- amorphous SiO2 with a surface OH density of 4.1 nm⁻², C atom (in a molecule with no bond to the surface; bonded to O and Mo; one of 6 alike) of intact adsorbed Mo(CO)6, coverage 0.69 per nm²: r²SCAN ΔSCF on r²SCAN+rVV10 geometries (remark: its lab check passed, but had no case like this; one small patch, and a learned potential made the glass; the surface is metastable, as it has a lower form) C 1s binding energy (referenced to the vacuum level of the adsorbate-free surface, calibrated to one measured line) 292.79 eV